Computed values

Calculations on the splitting of CH3NH* into CH3* and NH* on the NbSi2(10-12) surface with silicon as the outermost layer with harmonic transition-state theory on rev-vdW-DF2 (remark: this method missed its lab check on barriers; the surface itself rearranges) yield a log10 of the forward rate coefficient in s⁻¹ at 200 °C of -8.5, a log10 of the forward rate coefficient in s⁻¹ at 300 °C of -4.6, a log10 of the forward rate coefficient in s⁻¹ at 400 °C of -1.8 and a lg(k_rev/s⁻¹) at 300 °C, site-normalised, unit coverages of -11.6.

Calculations on CH3C(O)NC(a) → CH3CO(a) + CN(a) on the rhodium (111) surface with harmonic transition-state theory on rev-vdW-DF2 (remark: this method missed its lab check on barriers) yield a log10 of the forward rate coefficient in s⁻¹ at 200 °C of 1.9, a log10 of the forward rate coefficient in s⁻¹ at 300 °C of 3.7, a log10 of the forward rate coefficient in s⁻¹ at 400 °C of 5.0 and a lg(k_rev/s⁻¹) at 300 °C, site-normalised, unit coverages of 5.6.

With harmonic transition-state theory on r²SCAN+rVV10//rev-vdW-DF2, we obtain for the reaction Hf(NH)I* → Hf(NH)* + I* on Hf/N-terminated HfN(100) (remark: the same calculation in rev-vdW-DF2 missed its lab check on barriers; the program warned about an electronic state; close to its periodic image, so may depend on the cell's size) a log10 of the forward rate coefficient in s⁻¹ at 200 °C of 3.7, a log10 of the forward rate coefficient in s⁻¹ at 300 °C of 5.3, a log10 of the forward rate coefficient in s⁻¹ at 400 °C of 6.3 and a lg(k_rev/s⁻¹) at 300 °C, site-normalised, unit coverages of 11.4.

Calculations on the reaction between adsorbed Al(CH3CH(CH2)CH3)2 and adsorbed CuI that yields adsorbed Al(CH3CH(CH2)CH3)2I and an adsorbed Cu atom on the Al-terminated (001) surface of θ-CuAl2 with harmonic transition-state theory on r²SCAN+rVV10//rev-vdW-DF2 (remark: the same calculation in rev-vdW-DF2 missed its lab check on barriers; the barrier may be too low, as DFT didn't follow the whole path) yield a log10 of the forward reaction rate per site in s⁻¹ at unit coverages and 200 °C of 2.3, a log10 of the forward reaction rate per site in s⁻¹ at unit coverages and 300 °C of 3.8 and a log10 of the forward reaction rate per site in s⁻¹ at unit coverages and 400 °C of 4.9.

Calculations on the Langmuir–Hinshelwood step cyclo[C(CHCH)CCHCHCHCH](a) + O(a) → cyclo[C(CCH)CCHCHCHCH](a) + OH(a) over Ru(10-15) with harmonic transition-state theory on rev-vdW-DF2 (remark: this method missed its lab check on barriers) yield a log10 of the forward reaction rate per site in s⁻¹ at unit coverages and 200 °C of -0.2, a log10 of the forward reaction rate per site in s⁻¹ at unit coverages and 300 °C of 2.2, a log10 of the forward reaction rate per site in s⁻¹ at unit coverages and 400 °C of 3.8 and a lg(k_rev/s⁻¹) at 300 °C, site-normalised, unit coverages of 1.7.

Calculations on surface decomposition of CH3CH(CH3)N* to CH3C(CH3)N* + H* on the Si termination of NiSi2(111) with harmonic transition-state theory on optB88-vdW//rev-vdW-DF2 (remark: the same calculation in rev-vdW-DF2 missed its lab check on barriers) yield a log10 of the forward rate coefficient in s⁻¹ at 200 °C of 9.0, a log10 of the forward rate coefficient in s⁻¹ at 300 °C of 9.8, a log10 of the forward rate coefficient in s⁻¹ at 400 °C of 10.5 and a lg(k_rev/s⁻¹) at 300 °C, site-normalised, unit coverages of 4.6.

Calculations on the reaction SiHI* → SiH* + I* on Si-terminated C49-TiSi2(021) (axes a < c < b) with harmonic transition-state theory on optB88-vdW//rev-vdW-DF2 (remark: the same calculation in rev-vdW-DF2 missed its lab check on barriers) yield a log10 of the forward rate coefficient in s⁻¹ at 200 °C of 11.1, a log10 of the forward rate coefficient in s⁻¹ at 300 °C of 11.4, a log10 of the forward rate coefficient in s⁻¹ at 400 °C of 11.6 and a lg(k_rev/s⁻¹) at 300 °C, site-normalised, unit coverages of 5.5.

With harmonic transition-state theory on optB88-vdW//rev-vdW-DF2, we obtain for the step in which adsorbed Mo(C2H5)Br3 and adsorbed H react to give adsorbed MoBr3 and adsorbed C2H6 on Mo(110) (remark: the same calculation in rev-vdW-DF2 missed its lab check on barriers; a reactant or product has no intact minimum; further bonds break past the saddle) a log10 of the forward reaction rate per site in s⁻¹ at unit coverages and 200 °C of 2.0, a log10 of the forward reaction rate per site in s⁻¹ at unit coverages and 300 °C of 4.0 and a log10 of the forward reaction rate per site in s⁻¹ at unit coverages and 400 °C of 5.4.

With harmonic transition-state theory on r²SCAN+rVV10//rev-vdW-DF2, we obtain for the reaction AlH3(N(CH3)3)* → AlH3* + N(CH3)3* on Al/Ni-terminated NiAl(110) precovered with 2.4 acac per nm² (1.64 nm² cell, acac: acetylacetonate) (remark: the same calculation in rev-vdW-DF2 missed its lab check on clean surfaces' barriers; may be too fast, as any rise to the separated fragments isn't counted) a log10 of the forward rate coefficient in s⁻¹ at 200 °C of 7.8, a log10 of the forward rate coefficient in s⁻¹ at 300 °C of 8.8, a log10 of the forward rate coefficient in s⁻¹ at 400 °C of 9.5 and a common logarithm of the reaction probability per surface collision from the gas phase at 300 °C, layer blocking not included of 0.0.

With harmonic transition-state theory on RPBE//rev-vdW-DF2, we obtain for the surface reaction TiCl2* + H* → TiCl* + HCl* on the Al-terminated Al3Ti(110) surface a log10 of the forward reaction rate per site in s⁻¹ at unit coverages and 200 °C of -2.7, a log10 of the forward reaction rate per site in s⁻¹ at unit coverages and 300 °C of 0.3, a log10 of the forward reaction rate per site in s⁻¹ at unit coverages and 400 °C of 2.4 and a lg(k_rev/s⁻¹) at 300 °C, site-normalised, unit coverages of 11.5.

With harmonic transition-state theory on optB88-vdW//rev-vdW-DF2, we obtain for the surface reaction TaF5* + H* → TaF4* + HF* on the Al-terminated Al3Ta(110) surface (remark: the same calculation in rev-vdW-DF2 missed its lab check on barriers; the saddle has no imaginary mode on a rigid slab) a log10 of the forward reaction rate per site in s⁻¹ at unit coverages and 200 °C of -5.9, a log10 of the forward reaction rate per site in s⁻¹ at unit coverages and 300 °C of -2.7, a log10 of the forward reaction rate per site in s⁻¹ at unit coverages and 400 °C of -0.4 and a lg(k_rev/s⁻¹) at 300 °C, site-normalised, unit coverages of 7.0.

With harmonic transition-state theory on optB88-vdW//rev-vdW-DF2, we obtain for the reaction cyclo[CH(Si)CHCHCHCH]* → (Cp)* + Si* on Si-terminated MnP-type RhSi(011) (axes b < a < c) (remark: the same calculation in rev-vdW-DF2 missed its lab check on barriers) a log10 of the forward rate coefficient in s⁻¹ at 200 °C of 9.3, a log10 of the forward rate coefficient in s⁻¹ at 300 °C of 10.1, a log10 of the forward rate coefficient in s⁻¹ at 400 °C of 10.6 and a lg(k_rev/s⁻¹) at 300 °C, site-normalised, unit coverages of 8.0.